First-principles data

compound; system; method; remark; infrared intensity (per cell, field normal to the surface) [km/mol]
amorphous SiO2 with a surface OH density of 4.1 nm⁻²; "band of the N-C stretch of CH2 bonded to C and N (mixed with the N-C stretch of CH3 bonded to N; skeletal bend at Hf bonded to three N and O; one mode per cell) at the reacting site before the step O-H* + O-Hf(NEtMe)3* → (O)2Hf(NEtMe)2* + HNEtMe (earlier: Hf(NEtMe)4 binds at O-H and loses NEtMe as HNEtMe), 1.5 nm² cell"; rev-vdW-DF2; "not checked against measurements; one small patch, and a learned potential made the glass"; 9.8
Si(100)-(2×1), with one NH2 and one H on each dimer, and every NH2 on the same side of the row; "band of the rock of NH2 bonded to Si (the higher in wavenumber of 2 such; one mode per cell) at the reacting site after the step N-H* + MoO2Cl2 → N-MoO2Cl* + HCl, 1.2 nm² cell"; r²SCAN+rVV10; "not checked against measurements; this method's intensities are noisy on Si and Ge, and weak ones by twofold or more; the product may have lower forms"; 0.0